Relaxed structures from a DFT study of Mo(PhMe)2 adsorbed on Mo(110) precovered with 9.1 H per nm²

They can include metastable forms and reference structures, such as a clean host or a free molecule. Learned potentials proposed many of the starting structures, and made any amorphous part.

A slab (C14H32Mo101), relaxed in rev-vdW-DF2 with the first 50 atoms held:
147
Lattice="13.6343 0 0 -4.5448 12.8545 0 0 0 27.5" pbc="T T F"
Mo 0 0 6
Mo 2.727 0 6
Mo 5.454 0 6
Mo 8.181 0 6
Mo 10.907 0 6
Mo -0.909 2.571 6
Mo 1.818 2.571 6
Mo 4.545 2.571 6
Mo 7.272 2.571 6
Mo 9.998 2.571 6
Mo -1.818 5.142 6
Mo 0.909 5.142 6
Mo 3.636 5.142 6
Mo 6.363 5.142 6
Mo 9.089 5.142 6
Mo -2.727 7.713 6
Mo 0 7.713 6
Mo 2.727 7.713 6
Mo 5.454 7.713 6
Mo 8.181 7.713 6
Mo -3.636 10.284 6
Mo -0.909 10.284 6
Mo 1.818 10.284 6
Mo 4.545 10.284 6
Mo 7.272 10.284 6
Mo 0.909 1.286 8.226
Mo 3.636 1.286 8.226
Mo 6.363 1.286 8.226
Mo 9.089 1.286 8.226
Mo 11.816 1.286 8.226
Mo 0 3.856 8.226
Mo 2.727 3.856 8.226
Mo 5.454 3.856 8.226
Mo 8.181 3.856 8.226
Mo 10.907 3.856 8.226
Mo -0.909 6.427 8.226
Mo 1.818 6.427 8.226
Mo 4.545 6.427 8.226
Mo 7.272 6.427 8.226
Mo 9.999 6.427 8.226
Mo -1.818 8.998 8.226
Mo 0.909 8.998 8.226
Mo 3.636 8.998 8.226
Mo 6.363 8.998 8.226
Mo 9.089 8.998 8.226
Mo -2.727 11.569 8.226
Mo 0 11.569 8.226
Mo 2.727 11.569 8.226
Mo 5.454 11.569 8.226
Mo 8.181 11.569 8.226
Mo -0.9 2.583 10.449
Mo 7.278 2.565 10.444
Mo -1.809 5.143 10.439
Mo 3.646 5.129 10.446
Mo 6.374 5.137 10.446
Mo -2.709 7.712 10.445
Mo 0.001 7.718 10.447
Mo 4.548 10.271 10.441
Mo 5.455 -0.001 10.454
Mo 13.623 0.011 10.456
Mo 1.818 2.563 10.461
Mo 4.547 2.567 10.456
Mo 10.015 2.554 10.459
Mo 0.912 5.134 10.456
Mo 9.092 5.13 10.452
Mo 2.722 7.712 10.453
Mo 5.464 7.715 10.454
Mo 8.189 7.717 10.451
Mo -0.902 10.279 10.45
Mo 1.821 10.275 10.45
Mo 7.261 10.293 10.458
Mo 9.989 10.292 10.45
Mo -1.822 12.845 10.451
Mo 3.663 12.837 10.453
Mo 6.374 12.848 10.462
Mo 0.94 1.306 12.602
Mo 6.383 1.254 12.606
Mo 9.066 1.313 12.622
Mo 5.497 3.822 12.593
Mo 0.014 3.859 12.619
Mo 8.2 3.861 12.632
Mo 10.955 3.883 12.61
Mo -0.875 6.394 12.626
Mo 1.856 6.412 12.604
Mo 4.599 6.38 12.626
Mo 7.281 6.395 12.629
Mo 10.031 6.42 12.624
Mo -1.8 8.966 12.633
Mo 3.663 8.967 12.625
Mo 6.363 8.951 12.615
Mo 9.089 8.997 12.599
Mo 0.029 11.538 12.65
Mo 2.77 11.497 12.601
Mo -2.708 11.574 12.59
Mo 11.846 1.217 12.671
Mo 3.689 1.276 12.666
Mo 2.733 3.854 12.674
Mo 0.957 8.971 12.662
Mo 8.246 11.518 12.702
Mo 5.515 11.557 12.675
H 7.627 0.312 13.704
H 2.2 0.39 13.713
H 4.942 0.353 13.75
H 4.041 2.949 13.743
H 9.525 3.003 13.716
H 3.117 5.508 13.742
H 8.57 5.514 13.741
H -0.511 8.056 13.726
H 7.652 8.067 13.711
H 10.369 8.098 13.726
H -1.447 10.65 13.71
H 1.278 2.962 13.758
H -1.248 4.724 13.789
H 2.222 8.076 13.752
H 4.937 8.085 13.759
H 1.314 10.647 13.752
C 10.316 0.423 14.537
H 9.428 1.052 14.795
C 11.611 1.061 14.919
C 5.601 11.844 14.915
C 6.796 11.019 15.002
C 12.781 0.214 15.054
H 11.67 2.132 15.138
H 4.609 11.418 15.11
C 8.124 11.617 15.13
H 6.688 9.957 15.242
H 0.112 0.672 15.288
H -3.389 11.178 15.325
H 9.199 9.748 15.394
C 9.276 10.804 15.693
Mo 6.652 12.624 16.701
H 9.293 10.849 16.794
H 3.048 12.796 17.31
H 3.419 11.072 17.575
H 9.226 1.714 17.927
C 3.523 12.081 17.999
C 9.947 0.929 18.163
C 4.965 12.429 18.239
H 11.643 2.311 18.319
C 11.325 1.27 18.384
H 5.62 10.363 18.47
C 5.93 11.41 18.467
C 12.265 0.253 18.68
C 7.312 11.747 18.66
H 13.318 0.506 18.819
H 8.043 10.953 18.821
H 2.959 12.105 18.946

A slab (C14H32Mo101), relaxed in rev-vdW-DF2 with the first 50 atoms held:
147
Lattice="13.6343 0 0 -4.5448 12.8545 0 0 0 27.5" pbc="T T F"
Mo 0 0 6
Mo 2.727 0 6
Mo 5.454 0 6
Mo 8.181 0 6
Mo 10.907 0 6
Mo -0.909 2.571 6
Mo 1.818 2.571 6
Mo 4.545 2.571 6
Mo 7.272 2.571 6
Mo 9.998 2.571 6
Mo -1.818 5.142 6
Mo 0.909 5.142 6
Mo 3.636 5.142 6
Mo 6.363 5.142 6
Mo 9.089 5.142 6
Mo -2.727 7.713 6
Mo 0 7.713 6
Mo 2.727 7.713 6
Mo 5.454 7.713 6
Mo 8.181 7.713 6
Mo -3.636 10.284 6
Mo -0.909 10.284 6
Mo 1.818 10.284 6
Mo 4.545 10.284 6
Mo 7.272 10.284 6
Mo 0.909 1.286 8.226
Mo 3.636 1.286 8.226
Mo 6.363 1.286 8.226
Mo 9.089 1.286 8.226
Mo 11.816 1.286 8.226
Mo 0 3.856 8.226
Mo 2.727 3.856 8.226
Mo 5.454 3.856 8.226
Mo 8.181 3.856 8.226
Mo 10.907 3.856 8.226
Mo -0.909 6.427 8.226
Mo 1.818 6.427 8.226
Mo 4.545 6.427 8.226
Mo 7.272 6.427 8.226
Mo 9.999 6.427 8.226
Mo -1.818 8.998 8.226
Mo 0.909 8.998 8.226
Mo 3.636 8.998 8.226
Mo 6.363 8.998 8.226
Mo 9.089 8.998 8.226
Mo -2.727 11.569 8.226
Mo 0 11.569 8.226
Mo 2.727 11.569 8.226
Mo 5.454 11.569 8.226
Mo 8.181 11.569 8.226
Mo -0.894 2.563 10.444
Mo 0.912 5.138 10.448
Mo 3.644 5.141 10.44
Mo 6.372 5.136 10.443
Mo 9.098 5.13 10.443
Mo -2.715 7.711 10.447
Mo 0.004 7.713 10.449
Mo 2.741 7.712 10.445
Mo -3.63 10.273 10.44
Mo 3.638 12.848 10.448
Mo 5.448 0.01 10.456
Mo 1.828 2.567 10.465
Mo 4.552 2.583 10.452
Mo 7.271 2.565 10.466
Mo 10.003 2.567 10.458
Mo -1.808 5.132 10.45
Mo 5.454 7.712 10.452
Mo 8.176 7.715 10.455
Mo -0.924 10.296 10.466
Mo 1.808 10.29 10.452
Mo 4.55 10.277 10.453
Mo 7.275 10.283 10.456
Mo -4.515 12.832 10.455
Mo -1.8 12.849 10.47
Mo 6.373 12.845 10.451
Mo 11.874 1.242 12.616
Mo 0.885 1.25 12.611
Mo 6.42 1.287 12.606
Mo 10.94 3.833 12.608
Mo 2.76 3.87 12.594
Mo 5.484 3.883 12.627
Mo -0.899 6.391 12.626
Mo 1.873 6.401 12.617
Mo 4.594 6.41 12.59
Mo 7.293 6.404 12.614
Mo 10.053 6.372 12.628
Mo 9.115 8.943 12.598
Mo -1.808 8.955 12.612
Mo 0.917 8.979 12.592
Mo 8.214 11.506 12.592
Mo 2.753 11.565 12.592
Mo 3.677 1.215 12.68
Mo 9.134 1.269 12.658
Mo 0.035 3.842 12.67
Mo 8.199 3.848 12.666
Mo 3.645 8.989 12.655
Mo 6.395 8.957 12.672
Mo 0.058 11.535 12.691
Mo 5.504 11.548 12.651
Mo -2.718 11.569 12.704
H 4.089 3.008 13.645
H 7.656 0.376 13.733
H 10.418 0.362 13.749
H 1.353 2.945 13.706
H 9.493 2.931 13.733
H 12.224 2.933 13.729
H 6.746 2.978 13.748
H 0.392 5.494 13.741
H 8.567 5.503 13.741
H -0.52 8.065 13.708
H 2.192 8.092 13.73
H 4.934 8.071 13.741
H 7.676 8.061 13.745
H 10.387 8.078 13.741
H 4.017 10.662 13.721
H 6.76 10.63 13.75
C 1.897 0.254 14.711
C 4.42 0.124 14.844
C 3.197 0.926 14.937
C -1.561 10.876 14.95
H 1.004 0.861 14.963
C -0.241 11.515 14.98
C -2.787 11.662 15.006
H 5.372 0.575 15.132
H 8.676 11.617 15.069
H -1.613 9.806 15.181
H 9.458 10.012 15.245
H 0.644 10.918 15.221
H 3.229 1.963 15.268
C 9.543 11.078 15.508
H 9.444 11.167 16.602
Mo -1.373 12.399 16.729
H 0.257 1.375 18.155
H 5.053 1.423 18.189
C 4.29 0.655 18.326
H 2.624 2.066 18.323
H 1.161 11.846 18.292
H 8.871 12.517 18.282
C 2.912 1.017 18.418
C 0.115 12.135 18.401
C -0.887 11.137 18.546
C 1.895 0.031 18.573
H -0.61 10.081 18.551
C -2.263 11.509 18.609
C 0.452 0.433 18.687
H -3.028 10.735 18.698
H 0.177 0.583 19.745

A slab (C14H32Mo101), relaxed in rev-vdW-DF2 with the first 50 atoms held:
147
Lattice="13.6343 0 0 -4.5448 12.8545 0 0 0 27.5" pbc="T T F"
Mo 0 0 6
Mo 2.727 0 6
Mo 5.454 0 6
Mo 8.181 0 6
Mo 10.907 0 6
Mo -0.909 2.571 6
Mo 1.818 2.571 6
Mo 4.545 2.571 6
Mo 7.272 2.571 6
Mo 9.998 2.571 6
Mo -1.818 5.142 6
Mo 0.909 5.142 6
Mo 3.636 5.142 6
Mo 6.363 5.142 6
Mo 9.089 5.142 6
Mo -2.727 7.713 6
Mo 0 7.713 6
Mo 2.727 7.713 6
Mo 5.454 7.713 6
Mo 8.181 7.713 6
Mo -3.636 10.284 6
Mo -0.909 10.284 6
Mo 1.818 10.284 6
Mo 4.545 10.284 6
Mo 7.272 10.284 6
Mo 0.909 1.286 8.226
Mo 3.636 1.286 8.226
Mo 6.363 1.286 8.226
Mo 9.089 1.286 8.226
Mo 11.816 1.286 8.226
Mo 0 3.856 8.226
Mo 2.727 3.856 8.226
Mo 5.454 3.856 8.226
Mo 8.181 3.856 8.226
Mo 10.907 3.856 8.226
Mo -0.909 6.427 8.226
Mo 1.818 6.427 8.226
Mo 4.545 6.427 8.226
Mo 7.272 6.427 8.226
Mo 9.999 6.427 8.226
Mo -1.818 8.998 8.226
Mo 0.909 8.998 8.226
Mo 3.636 8.998 8.226
Mo 6.363 8.998 8.226
Mo 9.089 8.998 8.226
Mo -2.727 11.569 8.226
Mo 0 11.569 8.226
Mo 2.727 11.569 8.226
Mo 5.454 11.569 8.226
Mo 8.181 11.569 8.226
Mo 13.624 0.008 10.45
Mo 7.279 2.565 10.445
Mo -1.805 5.14 10.439
Mo 3.645 5.14 10.45
Mo 6.375 5.138 10.45
Mo -2.709 7.711 10.445
Mo -0.001 7.72 10.446
Mo 8.194 7.716 10.45
Mo 4.545 10.272 10.438
Mo -1.821 12.846 10.449
Mo -0.893 2.579 10.452
Mo 1.824 2.566 10.459
Mo 4.543 2.565 10.452
Mo 10.018 2.55 10.454
Mo 0.911 5.135 10.457
Mo 9.095 5.132 10.45
Mo 2.72 7.715 10.452
Mo 5.46 7.712 10.458
Mo -0.903 10.28 10.451
Mo 1.817 10.278 10.453
Mo 7.256 10.289 10.46
Mo 9.985 10.295 10.454
Mo 3.661 12.837 10.454
Mo 6.372 12.845 10.464
Mo 0.913 12.853 10.452
Mo 0.961 1.297 12.592
Mo 3.676 1.285 12.628
Mo 6.383 1.263 12.607
Mo 9.068 1.306 12.626
Mo 5.516 3.822 12.613
Mo 8.235 3.845 12.625
Mo 0.014 3.858 12.627
Mo 10.962 3.874 12.608
Mo -0.875 6.391 12.626
Mo 1.85 6.411 12.604
Mo 4.577 6.397 12.649
Mo 10.034 6.419 12.623
Mo -1.799 8.967 12.632
Mo 3.66 8.969 12.627
Mo 6.359 8.957 12.602
Mo 9.078 8.984 12.598
Mo 2.764 11.498 12.599
Mo -2.729 11.589 12.569
Mo 11.848 1.212 12.666
Mo 2.726 3.839 12.673
Mo 7.296 6.373 12.661
Mo 0.957 8.982 12.659
Mo 8.256 11.513 12.716
Mo -0.007 11.562 12.659
Mo 5.511 11.558 12.675
H 7.625 0.313 13.706
H 4.921 0.37 13.74
H 4.045 2.947 13.733
H 9.539 3 13.73
H 3.099 5.503 13.738
H 8.6 5.507 13.748
H -0.508 8.059 13.72
H 2.216 8.081 13.748
H 7.638 8.063 13.713
H 10.365 8.091 13.722
H -1.47 10.668 13.708
H 1.3 10.662 13.74
H 1.28 2.944 13.77
H -1.255 4.72 13.792
H 5.844 5.495 13.762
H 4.923 8.101 13.761
C 10.326 0.427 14.55
H 9.435 1.05 14.809
C 11.621 1.072 14.913
C 5.623 11.845 14.918
C 12.8 0.231 15.018
C 6.823 11.028 15.01
H 11.679 2.145 15.126
H 4.637 11.415 15.126
C 8.149 11.633 15.126
H 0.128 0.694 15.257
H 6.722 9.967 15.252
H -3.36 11.225 15.312
H 9.251 9.779 15.393
C 9.313 10.838 15.688
Mo 6.683 12.64 16.701
H 9.334 10.889 16.788
H 7.637 0.055 17.331
H 3.412 11.178 17.61
H 9.327 1.785 17.948
C 3.55 12.188 18.023
C 10.026 0.979 18.179
C 5.005 12.492 18.249
H 11.764 2.309 18.315
C 11.415 1.278 18.383
H 5.601 10.407 18.473
C 5.942 11.444 18.469
C 12.329 0.232 18.664
C 7.333 11.74 18.655
H 13.39 0.453 18.793
H 8.042 10.923 18.806
H 2.995 12.239 18.974

A slab (C14H32Mo101), relaxed in rev-vdW-DF2 with the first 50 atoms held:
147
Lattice="13.6343 0 0 -4.5448 12.8545 0 0 0 27.5" pbc="T T F"
Mo 0 0 6
Mo 2.727 0 6
Mo 5.454 0 6
Mo 8.181 0 6
Mo 10.907 0 6
Mo -0.909 2.571 6
Mo 1.818 2.571 6
Mo 4.545 2.571 6
Mo 7.272 2.571 6
Mo 9.998 2.571 6
Mo -1.818 5.142 6
Mo 0.909 5.142 6
Mo 3.636 5.142 6
Mo 6.363 5.142 6
Mo 9.089 5.142 6
Mo -2.727 7.713 6
Mo 0 7.713 6
Mo 2.727 7.713 6
Mo 5.454 7.713 6
Mo 8.181 7.713 6
Mo -3.636 10.284 6
Mo -0.909 10.284 6
Mo 1.818 10.284 6
Mo 4.545 10.284 6
Mo 7.272 10.284 6
Mo 0.909 1.286 8.226
Mo 3.636 1.286 8.226
Mo 6.363 1.286 8.226
Mo 9.089 1.286 8.226
Mo 11.816 1.286 8.226
Mo 0 3.856 8.226
Mo 2.727 3.856 8.226
Mo 5.454 3.856 8.226
Mo 8.181 3.856 8.226
Mo 10.907 3.856 8.226
Mo -0.909 6.427 8.226
Mo 1.818 6.427 8.226
Mo 4.545 6.427 8.226
Mo 7.272 6.427 8.226
Mo 9.999 6.427 8.226
Mo -1.818 8.998 8.226
Mo 0.909 8.998 8.226
Mo 3.636 8.998 8.226
Mo 6.363 8.998 8.226
Mo 9.089 8.998 8.226
Mo -2.727 11.569 8.226
Mo 0 11.569 8.226
Mo 2.727 11.569 8.226
Mo 5.454 11.569 8.226
Mo 8.181 11.569 8.226
Mo -0.896 2.563 10.445
Mo 0.915 5.137 10.448
Mo 3.647 5.139 10.443
Mo 6.371 5.136 10.443
Mo 9.098 5.14 10.448
Mo 0.009 7.711 10.447
Mo 2.742 7.711 10.444
Mo 10 10.274 10.438
Mo 3.64 12.848 10.444
Mo 6.375 12.842 10.448
Mo 5.449 0.007 10.451
Mo 1.83 2.564 10.464
Mo 4.556 2.579 10.455
Mo 7.278 2.567 10.463
Mo 10.002 2.566 10.455
Mo -1.807 5.133 10.455
Mo -2.719 7.71 10.45
Mo 5.451 7.714 10.451
Mo 8.172 7.718 10.453
Mo -0.927 10.292 10.467
Mo 1.805 10.293 10.455
Mo 4.548 10.278 10.455
Mo 7.271 10.286 10.458
Mo -4.516 12.832 10.454
Mo -1.799 12.846 10.471
Mo 0.894 1.246 12.611
Mo 11.873 1.242 12.616
Mo 6.451 1.282 12.591
Mo 9.125 1.28 12.622
Mo 10.956 3.825 12.641
Mo 2.77 3.861 12.593
Mo 5.482 3.882 12.636
Mo -0.88 6.379 12.648
Mo 1.875 6.399 12.617
Mo 4.595 6.406 12.594
Mo 7.288 6.401 12.611
Mo 10.032 6.39 12.645
Mo 9.107 8.944 12.596
Mo -1.816 8.961 12.603
Mo 0.909 8.966 12.587
Mo 8.205 11.513 12.594
Mo 2.736 11.584 12.574
Mo 3.676 1.206 12.682
Mo 0.062 3.818 12.665
Mo 8.196 3.837 12.665
Mo 3.644 8.99 12.652
Mo 6.393 8.965 12.668
Mo 0.067 11.531 12.702
Mo -2.721 11.566 12.699
Mo 5.467 11.563 12.659
H 4.093 2.991 13.648
H 10.399 0.37 13.74
H 1.367 2.941 13.72
H 9.498 2.934 13.733
H 12.24 2.914 13.736
H 0.425 5.487 13.737
H 8.549 5.501 13.737
H -0.533 8.064 13.709
H 2.188 8.085 13.725
H 4.931 8.076 13.739
H 7.668 8.063 13.74
H 10.368 8.094 13.742
H 6.746 10.641 13.74
H 3.994 10.684 13.725
H 6.748 2.962 13.758
H 11.299 5.505 13.76
C 1.902 0.26 14.74
C 4.426 0.109 14.838
C 3.209 0.92 14.946
C -1.573 10.87 14.936
H 1.014 0.872 14.986
C -0.249 11.5 14.981
H 8.667 11.622 15.039
C -2.793 11.668 15.005
H 5.38 0.551 15.132
H -1.633 9.8 15.164
H 0.635 10.891 15.204
H 3.252 1.954 15.283
H 9.449 10.023 15.267
C 9.53 11.095 15.503
H 9.414 11.216 16.592
Mo -1.363 12.371 16.73
H 5.251 1.175 18.208
H 0.469 1.605 18.182
C 4.415 0.487 18.335
H 1.108 11.544 18.27
H 8.923 12.798 18.283
C 3.079 0.985 18.436
H 2.899 2.06 18.357
C 0.097 11.935 18.394
H -0.829 9.962 18.522
C -0.999 11.04 18.528
C 1.969 0.103 18.588
C -2.329 11.55 18.601
C 0.571 0.642 18.703
H -3.168 10.856 18.685
H 0.305 0.803 19.761

A slab (C14H32Mo101, net moment 0.4 μB), relaxed in rev-vdW-DF2 with the first 50 atoms held:
147
Lattice="13.6343 0 0 -4.5448 12.8545 0 0 0 27.5" pbc="T T F"
Mo 0 0 6
Mo 2.727 0 6
Mo 5.454 0 6
Mo 8.181 0 6
Mo 10.907 0 6
Mo -0.909 2.571 6
Mo 1.818 2.571 6
Mo 4.545 2.571 6
Mo 7.272 2.571 6
Mo 9.998 2.571 6
Mo -1.818 5.142 6
Mo 0.909 5.142 6
Mo 3.636 5.142 6
Mo 6.363 5.142 6
Mo 9.089 5.142 6
Mo -2.727 7.713 6
Mo 0 7.713 6
Mo 2.727 7.713 6
Mo 5.454 7.713 6
Mo 8.181 7.713 6
Mo -3.636 10.284 6
Mo -0.909 10.284 6
Mo 1.818 10.284 6
Mo 4.545 10.284 6
Mo 7.272 10.284 6
Mo 0.909 1.286 8.226
Mo 3.636 1.286 8.226
Mo 6.363 1.286 8.226
Mo 9.089 1.286 8.226
Mo 11.816 1.286 8.226
Mo 0 3.856 8.226
Mo 2.727 3.856 8.226
Mo 5.454 3.856 8.226
Mo 8.181 3.856 8.226
Mo 10.907 3.856 8.226
Mo -0.909 6.427 8.226
Mo 1.818 6.427 8.226
Mo 4.545 6.427 8.226
Mo 7.272 6.427 8.226
Mo 9.999 6.427 8.226
Mo -1.818 8.998 8.226
Mo 0.909 8.998 8.226
Mo 3.636 8.998 8.226
Mo 6.363 8.998 8.226
Mo 9.089 8.998 8.226
Mo -2.727 11.569 8.226
Mo 0 11.569 8.226
Mo 2.727 11.569 8.226
Mo 5.454 11.569 8.226
Mo 8.181 11.569 8.226
Mo 1.83 2.563 10.45
Mo -1.807 5.137 10.441
Mo 0.914 5.135 10.45
Mo 3.643 5.136 10.448
Mo 6.372 5.136 10.445
Mo 5.47 7.71 10.45
Mo -1.809 12.847 10.443
Mo 3.637 12.848 10.446
Mo 10.904 0.001 10.452
Mo -0.906 2.571 10.457
Mo 4.546 2.571 10.457
Mo 7.273 2.574 10.462
Mo 10.005 2.567 10.451
Mo 9.103 5.132 10.452
Mo -2.729 7.716 10.458
Mo 0.007 7.713 10.451
Mo 2.727 7.711 10.459
Mo 8.182 7.708 10.455
Mo -3.634 10.283 10.458
Mo -0.901 10.286 10.455
Mo 1.822 10.276 10.452
Mo 4.548 10.284 10.454
Mo 7.276 10.281 10.459
Mo -4.535 12.842 10.451
Mo 0.91 12.847 10.456
Mo 3.675 1.25 12.606
Mo 9.163 1.243 12.64
Mo 0.931 1.263 12.616
Mo 6.392 1.266 12.626
Mo 11.821 1.28 12.601
Mo 5.49 3.837 12.635
Mo 10.936 3.818 12.645
Mo 0.011 3.856 12.587
Mo 8.191 3.865 12.632
Mo -0.849 6.381 12.622
Mo 1.85 6.413 12.616
Mo 4.608 6.395 12.617
Mo 7.32 6.402 12.595
Mo 10.029 6.399 12.613
Mo -1.793 8.977 12.629
Mo 3.656 8.986 12.621
Mo -2.682 11.53 12.602
Mo 2.756 11.545 12.636
Mo -0.008 11.576 12.595
Mo 5.455 11.558 12.594
Mo 2.77 3.836 12.655
Mo 0.929 8.992 12.664
Mo 6.379 8.981 12.659
Mo 9.132 8.968 12.673
Mo 8.203 11.558 12.657
H 7.673 0.353 13.738
H 13.101 0.375 13.726
H 1.318 2.937 13.673
H 4.043 2.907 13.736
H 6.766 2.942 13.739
H 9.5 2.942 13.737
H 3.15 5.494 13.709
H 11.294 5.471 13.729
H -0.51 8.083 13.745
H 2.204 8.096 13.746
H 4.937 8.072 13.732
H 7.67 8.068 13.741
H 10.407 8.06 13.747
H 1.282 10.665 13.725
H 6.737 10.662 13.724
H 9.492 10.655 13.743
H 1.202 1.355 15.541
H -1.054 6.043 15.748
H -1.162 3.545 15.953
C -0.145 5.476 15.967
C -0.207 4.058 16.09
H 1.134 7.244 16.086
C 1.089 6.156 16.167
C 0.957 3.298 16.42
C 0.908 1.803 16.51
C 2.259 5.41 16.477
C 2.19 3.996 16.599
H 3.211 5.924 16.624
H -0.104 1.444 16.743
H 3.092 3.431 16.845
H 1.607 1.423 17.269
Mo 0.654 4.909 18.027
H -1.784 6.386 19.133
H 12.979 1.722 19.403
H 11.732 3.892 19.358
C -0.894 5.824 19.418
C -0.959 4.408 19.545
H 0.402 7.581 19.491
C 0.342 6.5 19.62
H 1.078 1.674 19.812
C 0.201 3.646 19.882
C 1.506 5.755 19.959
C 0.119 2.156 20.052
C 1.432 4.34 20.087
H 2.462 6.265 20.093
H 2.333 3.769 20.32
H -0.133 1.899 21.094
